Compound, Space group, System, Functional, QTAIM charge of the Rh atom with the defect in the +2 charge state [e], QTAIM charge of the Rh atom with the defect in the +1 charge state [e], QTAIM charge of the Rh atom with the defect in the 0 charge state [e]
indium gallium zinc oxide, #160, rhodium substituting for indium (RhIn), DFT (r2SCAN), 1.83, 1.66, 1.38